Calculated properties

Y4CoAl [F-43m] was studied in r²SCAN, where its closest Y–Co contact distance equals 2.75 Å, its d$_{NN}$(Al–Al) equals 2.91 Å and its closest Y–Al contact distance equals 3.28 Å.

AuAg$_{3}$Se$_{3}$ [P$\bar{1}$] was studied in r²SCAN, where its closest Au–Se contact distance equals 2.44 Å and its closest Ag–Se contact distance equals 2.55 Å.

Within r²SCAN, Sc$_{3}$CSb [Cmcm] is found to have a closest Sc–C contact distance of 2.30 Å and a closest Sc–Sb contact distance of 3.03 Å.

Within r²SCAN, TmPdZn [Pnma] is found to have a closest Pd–Zn contact distance of 2.65 Å and a closest Tm–Pd contact distance of 2.84 Å.

TiCrGeC [P-3m1] was studied in r²SCAN, where its closest Cr–C contact distance equals 2.03 Å, its closest Ti–C contact distance equals 2.11 Å and its closest Cr–Ge contact distance equals 2.69 Å.

Within r2SCAN+rVV10, Mg$_{3}$Rb$_{2}$SiAs$_{4}$ [C222] is found to have a closest Si–As contact distance of 2.44 Å, a closest Mg–As contact distance of 2.60 Å and a closest Rb–As contact distance of 3.59 Å.

Ba2AlPaS6 [Fm-3m] was studied in r2SCAN+rVV10, where its closest Al–S contact distance equals 2.38 Å, its closest Pa–S contact distance equals 2.59 Å and its closest Ba–S contact distance equals 3.52 Å.

Np(BF4)3 [P63/m] was studied in r2SCAN+U, where its closest B–F contact distance equals 1.33 Å and its closest Np–F contact distance equals 2.45 Å.

Ca4Sb2Te [I-42d] was studied in r2SCAN+rVV10, where its closest Ca–Sb contact distance equals 3.12 Å and its closest Ca–Te contact distance equals 3.20 Å.

SrLaPd2P2 [P-3m1] was studied in r²SCAN, where its closest Pd–P contact distance equals 2.43 Å, its closest La–P contact distance equals 3.15 Å and its closest Sr–Pd contact distance equals 3.24 Å.

Pu$_{3}$SrRb$_{4}$O$_{12}$ [Im$\bar{3}$m] was studied in r2SCAN+U, where its closest Pu–O contact distance equals 1.90 Å, its closest Sr–O contact distance equals 2.45 Å and its closest Rb–O contact distance equals 3.08 Å.

Within r²SCAN, Rh$_{3}$Na$_{3}$GeO$_{8}$ [R$\bar{3}$m] is found to have a closest Ge–O contact distance of 1.92 Å, a closest Rh–O contact distance of 2.05 Å and a closest Na–O contact distance of 2.37 Å.

C$_{4}$H$_{6}$CoO$_{6}$ [P2$_{1}$/c] was studied in r2SCAN+U+rVV10, where its closest H–O contact distance equals 0.99 Å, its closest H–C contact distance equals 1.09 Å, its closest C–O contact distance equals 1.26 Å and its closest Co–O contact distance equals 2.03 Å.

Within r²SCAN, ReTb$_{2}$C$_{2}$ [Pnma] is found to have a closest Re–C contact distance of 1.91 Å and a closest Tb–C contact distance of 2.50 Å.

NbCs$_{2}$F$_{6}$ [Cmcm] was studied in r²SCAN, where its closest Nb–F contact distance equals 1.91 Å and its closest Cs–F contact distance equals 3.06 Å.

Within r²SCAN, Zr8Pd3Zn [P4/mmm] is found to have a closest Zr–Pd contact distance of 2.90 Å and a closest Zr–Zn contact distance of 2.91 Å.

Within r²SCAN, AlRhTi [P$\bar{6}$2m] is found to have a closest Rh–Al contact distance of 2.53 Å and a closest Ti–Rh contact distance of 2.70 Å.

Within r²SCAN, Sn$_{2}$O$_{9}$P$_{2}$ [Pnma] is found to have a closest P–O contact distance of 1.51 Å and a closest Sn–O contact distance of 1.99 Å.

Within r²SCAN, SnInAu$_{4}$Mg$_{2}$ [R$\bar{3}$m] is found to have a closest Mg–Au contact distance of 2.86 Å, a closest Au–In contact distance of 2.88 Å and a closest Au–Sn contact distance of 2.93 Å.

AlNaAsH [P6$_{3}$mc] was studied in r²SCAN, where its closest Al–H contact distance equals 1.66 Å, its closest Al–As contact distance equals 2.45 Å and its closest Na–H contact distance equals 2.45 Å.

Within r2SCAN+rVV10, InSc$_{2}$Te$_{4}$ [Cmcm] is found to have a closest Sc–Te contact distance of 2.89 Å and a closest In–Te contact distance of 2.98 Å.

ThSc$_{2}$Rb$_{3}$Te$_{6}$ [C2/m] was studied in r2SCAN+rVV10, where its closest Sc–Te contact distance equals 2.99 Å, its closest Th–Te contact distance equals 3.13 Å and its closest Rb–Te contact distance equals 3.52 Å.

Within r²SCAN, Zn$_{2}$Ir$_{4}$ZrHf [P4/mmm] is found to have a closest Hf–Ir contact distance of 2.72 Å, a closest Ir–Zn contact distance of 2.72 Å and a closest Zr–Ir contact distance of 2.73 Å.

Pt4Ag [I4/mmm] was studied in r²SCAN, where its d$_{NN}$(Ag–Ag) equals 2.77 Å and its d$_{NN}$(Pt–Pt) equals 2.77 Å.

Mn$_{5}$Ca$_{3}$Cl$_{16}$ [Cm] was studied in r2SCAN+U+rVV10, where its closest Mn–Cl contact distance equals 2.52 Å and its closest Ca–Cl contact distance equals 2.68 Å.

CsKCdCl4 [P21/m] was studied in r2SCAN+rVV10, where its closest Cd–Cl contact distance equals 2.44 Å, its closest K–Cl contact distance equals 3.12 Å and its closest Cs–Cl contact distance equals 3.36 Å.

Within r²SCAN, Al$_{7}$Cu$_{2}$Y$_{2}$La [R$\bar{3}$m] is found to have a closest Cu–Al contact distance of 2.56 Å, a d$_{NN}$(Al–Al) of 2.72 Å, a closest La–Cu contact distance of 3.19 Å and a closest Y–Al contact distance of 3.20 Å.

Y$_{3}$NS$_{3}$ [Pnma] was studied in r²SCAN, where its closest Y–N contact distance equals 2.17 Å and its closest Y–S contact distance equals 2.72 Å.

Within r²SCAN, Sr$_{23}$Ba$_{6}$ [Fm$\bar{3}$m] is found to have a d$_{NN}$(Sr–Sr) of 3.95 Å and a closest Ba–Sr contact distance of 4.69 Å.

Within r²SCAN, Ga$_{2}$Co$_{3}$Y [P$\bar{6}$2m] is found to have a d$_{NN}$(Co–Co) of 2.42 Å, a closest Co–Ga contact distance of 2.42 Å and a closest Y–Co contact distance of 2.78 Å.

PdRh$_{2}$Fe [P4/mmm] was studied in r²SCAN, where its closest Fe–Rh contact distance equals 2.56 Å and its d$_{NN}$(Pd–Pd) equals 2.75 Å.

Within r²SCAN, VMoNi4 [C2/m] is found to have a d$_{NN}$(Ni–Ni) of 2.50 Å, a closest V–Ni contact distance of 2.50 Å and a closest Mo–Ni contact distance of 2.52 Å.